crystal	symmetry	theory	result
NaH2As3O9	P-1	r²SCAN	effective mass of electrons at an angle of 18° to the crystallographic a axis 0.48 m0; effective mass of electrons at an angle of 9° to the crystallographic b axis 0.55 m0; electron effective mass at 10° from the normal to the ab plane 0.66 m0
Na2GaTiCl6	No. 1	r2SCAN+U+rVV10	effective electron mass at 14° to the c direction 3.6 m0; electron effective mass m* along a direction tilted 16° from the reciprocal axis b* 8.4 m0; effective mass of electrons at an angle of 22° to the normal of the (100) plane 12 m0
CaZnH4	No. 63	r²SCAN	me*[010] 0.41 m0; electron effective mass along c 0.62 m0; electron effective mass along [100] 0.90 m0
Li3Ca2TaSe6	No. 12	r²SCAN	effective electron mass at 5° to the [10−1] direction 0.82 m0; me*[010] 1.1 m0; effective electron mass at 7° to the [101] direction 1.1 m0
Gd2Mo2O7	No. 88	r2SCAN+U	me* (∥ ab) 1.5 m0; electron effective mass along c 2.4 m0
Ra3CoTa2O9	No. 164	r2SCAN+U	me* (∥ ab) 1.6 m0; electron effective mass along c 2.1 m0
Ag8Cr3O12I2	No. 176	r²SCAN	me* (∥ ab) 4.5 m0; electron effective mass along c 8.2 m0
PuO(CO3)	No. 194	r²SCAN	me* (∥ ab) 31 m0; electron effective mass along c 4.7 m0